First-principles data

ordered Al₀.₂₅In₀.₇₅P [P4̄3m], neutral missing aluminum atom, 32-atom cell | DFT-PBE (remark: doubtful: the moment doesn't fit the electron count, so bands are partly filled on this k-mesh) | total spin magnetic moment of the cell: 1.889 μB | maximum spin magnetic moment on a single atom: 0.123 μB
Hg₆CdSe₂Te₅ [R3m] | DFT-PBE | cell length a: 4.631 Å | c: 79.24 Å